{"formula": "CH3C adsorbed on Al/Ni-terminated NiAl(110)", "case": "A = 0.94 nm²", "xc": "rev-vdW-DF2", "remark": "not checked against measurements", "mean reaction energy per adsorbate for forming the adlayer from CH4(g) and H2(g), at 7.5 nm⁻² [eV]": 2.23, "mean reaction energy per adsorbate for forming the adlayer from CH4(g) and H2(g), at 8.5 nm⁻² [eV]": 2.26, "mean reaction energy per adsorbate for forming the adlayer from CH4(g) and H2(g), at 9.6 nm⁻² [eV]": 2.56}
{"formula": "overlayer of OH on Al-terminated RuAl(100)", "case": "A = 1.07 nm²", "xc": "r2SCAN+rVV10//rev-vdW-DF2", "remark": "not checked against measurements; the surface itself rearranges", "mean reaction energy per adsorbate for forming the adlayer from H2O(g) and H2(g), at 9.3 nm⁻² [eV]": -1.43, "mean reaction energy per adsorbate for forming the adlayer from H2O(g) and H2(g), at 11.2 nm⁻² [eV]": -1.41, "mean reaction energy per adsorbate for forming the adlayer from H2O(g) and H2(g), at 13.0 nm⁻² [eV]": -1.29, "mean reaction energy per adsorbate for forming the adlayer from H2O(g) and H2(g), at 19.5 nm⁻² [eV]": -0.93}
{"formula": "an adlayer of HCOO on Ru(10-15)", "case": "1.35 nm² cell", "xc": "RPBE//rev-vdW-DF2", "remark": "a forced packing, past saturation", "average formation energy per adsorbate at a coverage of 11.8 nm⁻², relative to gas-phase H2O, CH4 and H2 [eV]": 2.84}
{"formula": "I adatom overlayer on Al-terminated CuAl2(001) (θ phase)", "case": "A = 1.46 nm²", "xc": "optB88-vdW//rev-vdW-DF2", "remark": "not checked against measurements", "average formation energy per adsorbate at a coverage of 6.2 nm⁻², relative to gas-phase I2 [eV]": -1.69, "average formation energy per adsorbate at a coverage of 6.8 nm⁻², relative to gas-phase I2 [eV]": -1.55}